Simulation summary

Formula  Case  Method  Minimum Al-Si bond distance at the defect in the 64-site cell with one k-point [Å]
Si  interstitial Cu atom next to a substitutional Al atom, defect charge 0, point group C3v  PBEsol at r2SCAN's lattice  2.360